Calculated properties

cubic barium hafnium zirconium oxide (Ba2HfZrO6) (space group Fm-3m), -1% biaxial strain in the (001) plane
functional: PBEsol
min. optical phonon freq. at Γ (imag. as negative): -84.38 cm⁻¹

trigonal strontium cadmium oxide (SrCdO2) (space group P3121)
functional: PBEsol
volume: 17.6 Å3/atom

La3YS6 (space group P3m1)
functional: r2SCAN
theoretical direct band gap: 2.627 eV

Sc2SiAl (space group Pmma)
functional: AM05
remark: doubtful: it includes the strain energy of another functional's geometry
E_f: -0.53 eV atom⁻¹

rhombohedral cobalt platinum nickel silicide (CoPt2NiSi2) (space group R3m)
functional: PBEsol
min. optical phonon freq. at Γ (imag. as negative): 106.9 cm⁻¹

Sn2CP4 (space group Aea2)
functional: HISS
theoretical bandgap: 0.79 eV

Sn8PbSi (space group I-4)
functional: GFN1-xTB (tight binding)
volume: 33.4 Å3/atom

CsRb4I5 (space group Immm)
functional: HSE12s
theoretical bandgap: 4.81 eV

triclinic Al4TeSe3At4 (space group P1)
functional: rVV10
volume: 34.8 Å3/atom

orthorhombic intermetallic W5Ag (space group Cmmm), +2% biaxial strain in the (001) plane, other dimensions held
functional: EAM (force field)
E_strain: 23.64 meV/atom
mean in-plane stress σ_∥ (positive = tensile): 11.21 GPa

monoclinic Cu2MgGeTeSe3 (space group Cm)
functional: r2SCAN
E_f: -0.51 eV atom⁻¹

hexagonal NbZr3C2N2 (space group P-6m2)
functional: r2SCAN+D3(BJ)-ATM
density of states N(E) averaged over approximately E_F ± 0.2 eV: 0.354 states/eV per atom

tetragonal calcium ruthenium zinc oxide (Ca2RuZnO6) (space group I4/m), on the lattice of Sr2RuZnO6
functional: PBEsol+DMFT
largest screened d-shell local moment in the paramagnetic phase: 1.509 Bohr magnetons
largest instantaneous d-shell moment m_inst: 2.136 Bohr magnetons

rhombohedral HgCd4SeTe4 (space group R3m)
functional: r2SCAN
volume: 34.0 Å3/atom

monoclinic lithium yttrium chloride (LiYCl4) (space group C2/m), +1% uniaxial strain along [010]
functional: rVV10
min. optical phonon freq. at Γ (imag. as negative): 66.69 cm⁻¹

monoclinic calcium hafnium vanadium nitride (Ca2HfVN4) (space group P2/m), on the lattice of Ca2HfTaN4
functional: r2SCAN
nearest-neighbor distance averaged over all atoms: 2.239 Å
⟨d_NN⟩ (V site, 6-fold coordination): 2.157 Å

tetragonal beryllium mercury zinc telluride (BeHgZn2Te4) (space group I-4)
functional: r2SCAN
hole effective mass (harmonic mean over directions): 0.220 mₑ

tetragonal lithium silver gallium telluride (LiAgGa2Te4) (space group I-4), +3.6% uniaxial strain along [110]
functional: r2SCAN
min. optical phonon freq. at Γ (imag. as negative): 37.46 cm⁻¹

rhombohedral Ga5N2As2Sb (space group R3m), +1% biaxial strain in the (0001) plane
functional: PBEsol
remark: doubtful: differences from other cells or methods may come from unequal k-meshes, smearings or other settings
min. optical phonon freq. at Γ (imag. as negative): 35.08 cm⁻¹

GeSi2 (space group Imma), -3% biaxial strain in the (001) plane
functional: Tersoff (force field)
E_strain: 17.88 meV/atom
mean in-plane stress σ_∥ (positive = tensile): -4.654 GPa

Sc2ZrTiIn2 (space group P-3m1)
functional: optB86b-vdW
density of states N(E) averaged over approximately E_F ± 0.4 eV: 1.041 states/eV per atom
spin polarization ratio near the Fermi energy: 9.25 %
highest spin magnetic moment among all atomic sites: 1.218 Bohr magnetons

rhombohedral Ag6TeO6 (silver orthotellurate) (space group R-3)
functional: SevenNet-0 (machine-learned potential)
remark: doubtful: it relaxed to a cell whose proportions differ from the given one's by over 8%
min. optical phonon freq. at Γ (imag. as negative): 38.29 cm⁻¹

tetragonal hafnium tungsten vanadium carbide (HfW2VC4) (space group P4/mmm), on the lattice of HfTa2VC4
functional: PBEsol+DMFT
largest screened d-shell local moment in the paramagnetic phase: 0.374 Bohr magnetons
largest instantaneous d-shell moment m_inst: 1.842 Bohr magnetons
mass enhancement m*/m: 1.190

tetragonal BiVO4 (bismuth orthovanadate) (space group I41/a), on the lattice of InVO4
functional: r2SCAN
theoretical bandgap: 1.70 eV